DFT results

DFT-PBEsol predicts that KAg3ZrS4 (potassium silver zirconium sulfide) in P-43m, cubic has a frequency of the highest optical mode at Γ in the computed cell of 396.8 1/cm, a Poisson's ratio (Hill) of 0.406, a polycrystalline longitudinal elastic wave velocity vl of 3.465 km s⁻¹, a vt (polycrystal) of 1.375 km s⁻¹ and a ΘD (elastic) of 156.4 K.

MACE-MPA-0+D3(BJ) (machine-learned potential) gives NaLi5O6 (sodium lithium oxide) in R32, rhombohedral a frequency of the highest optical mode at Γ in the computed cell of 741.5 1/cm.